* Ca3FeN3 [P63/m]: r2SCAN + spin-orbit coupling magnetocrystalline anisotropy K 0.21 MJ/m³, anisotropy energy E$_{ani}$ 0.14 meV per magnetic atom
* Ru$_2$O$_5$ [C2/m]: r2SCAN + spin-orbit coupling magnetocrystalline anisotropy K 2.56 MJ/m³, anisotropy energy E$_{ani}$ 0.70 meV per magnetic atom
* AuPt$_2$Fe [R$\bar{3}$m]: r2SCAN + spin-orbit coupling magnetocrystalline anisotropy K -0.21 MJ/m³, anisotropy energy E$_{ani}$ -0.081 meV per magnetic atom
* tetragonal Mn$_2$Sb: r2SCAN + spin-orbit coupling magnetocrystalline anisotropy K 0.012 MJ/m³, anisotropy energy E$_{ani}$ 0.0021 meV per magnetic atom; vs experiment: magnetic anisotropy constant = 0.03 MJ/m³ (tetragonal, 298 K, K1)
* In$_3$Co$_2$Sc$_3$ [Immm]: r2SCAN + spin-orbit coupling magnetocrystalline anisotropy K 0.14 MJ/m³, anisotropy energy E$_{ani}$ 0.068 meV per magnetic atom
* Rh$_6$CoMo$_5$ [Immm]: r2SCAN + spin-orbit coupling magnetocrystalline anisotropy K 0.14 MJ/m³, anisotropy energy E$_{ani}$ 0.15 meV per magnetic atom
* Al$_2$Co$_7$Y$_3$ [R$\bar{3}$m]: r2SCAN + spin-orbit coupling magnetocrystalline anisotropy K -0.047 MJ/m³, anisotropy energy E$_{ani}$ -0.0076 meV per magnetic atom
* GaMn$_3$Zr$_2$ [R$\bar{3}$m]: r2SCAN + spin-orbit coupling magnetocrystalline anisotropy K 0.45 MJ/m³, anisotropy energy E$_{ani}$ 0.095 meV per magnetic atom
* FeTi$_6$P$_2$ [P$\bar{6}$2m]: r2SCAN + spin-orbit coupling magnetocrystalline anisotropy K 0.047 MJ/m³, anisotropy energy E$_{ani}$ 0.0097 meV per magnetic atom
* FeCr$_3$Ti$_2$ [R$\bar{3}$m]: r2SCAN + spin-orbit coupling magnetocrystalline anisotropy K 0.065 MJ/m³, anisotropy energy E$_{ani}$ 0.0082 meV per magnetic atom, anisotropy field 0.57 T, dimensionless magnetic hardness (κ) 0.99
* AlMoMn$_2$ [P4/mmm]: r2SCAN + spin-orbit coupling magnetocrystalline anisotropy K 0.33 MJ/m³, anisotropy energy E$_{ani}$ 0.059 meV per magnetic atom, anisotropy field 0.77 T, dimensionless magnetic hardness (κ) 0.60, upper limit of the energy product 228 kJ/m³
* Al$_4$Co$_5$Nb [P4/mmm]: r2SCAN + spin-orbit coupling magnetocrystalline anisotropy K 0.17 MJ/m³, anisotropy energy E$_{ani}$ 0.032 meV per magnetic atom
* Mn [P6$_3$/mmc]: r2SCAN + spin-orbit coupling magnetocrystalline anisotropy K -0.49 MJ/m³, anisotropy energy E$_{ani}$ -0.041 meV per magnetic atom
* GaFeCo$_2$ [P4/mmm]: r2SCAN + spin-orbit coupling magnetocrystalline anisotropy K -0.63 MJ/m³, anisotropy energy E$_{ani}$ -0.061 meV per magnetic atom
* FeBaSi$_3$ [I4mm]: r2SCAN + spin-orbit coupling magnetocrystalline anisotropy K 0.13 MJ/m³, anisotropy energy E$_{ani}$ 0.078 meV per magnetic atom, anisotropy field 1.4 T, dimensionless magnetic hardness (κ) 1.73, upper limit of the energy product 11 kJ/m³
* Al$_2$VHf [P4/mmm]: r2SCAN + spin-orbit coupling magnetocrystalline anisotropy K -0.57 MJ/m³, anisotropy energy E$_{ani}$ -0.24 meV per magnetic atom
* Pt$_4$RhNi$_4$ [I4/mmm]: r2SCAN + spin-orbit coupling magnetocrystalline anisotropy K -3.04 MJ/m³, anisotropy energy E$_{ani}$ -0.45 meV per magnetic atom
* Pt$_9$CoSc$_2$ [P4/mmm]: r2SCAN + spin-orbit coupling magnetocrystalline anisotropy K 1.94 MJ/m³, anisotropy energy E$_{ani}$ 2.2 meV per magnetic atom
* Sc$_2$MnSe$_4$ [C2/m]: r2SCAN + spin-orbit coupling magnetocrystalline anisotropy K 0.038 MJ/m³, anisotropy energy E$_{ani}$ 0.038 meV per magnetic atom
* CoFeP [P$\bar{6}$2m]: r2SCAN + spin-orbit coupling magnetocrystalline anisotropy K -0.93 MJ/m³, anisotropy energy E$_{ani}$ -0.094 meV per magnetic atom
* GaFeTi$_2$ [P4/mmm]: r2SCAN + spin-orbit coupling magnetocrystalline anisotropy K -0.017 MJ/m³, anisotropy energy E$_{ani}$ -0.0060 meV per magnetic atom
* VMg$_5$O$_6$ [C2/m]: r2SCAN + spin-orbit coupling magnetocrystalline anisotropy K 0.011 MJ/m³, anisotropy energy E$_{ani}$ 0.0076 meV per magnetic atom
* CoZn [P4/nmm]: r2SCAN + spin-orbit coupling magnetocrystalline anisotropy K -0.31 MJ/m³, anisotropy energy E$_{ani}$ -0.047 meV per magnetic atom
* Co$_3$Fe [P2/m]: r2SCAN + spin-orbit coupling magnetocrystalline anisotropy K 0.13 MJ/m³, anisotropy energy E$_{ani}$ 0.0088 meV per magnetic atom, anisotropy field 0.14 T, upper limit of the energy product 236 kJ/m³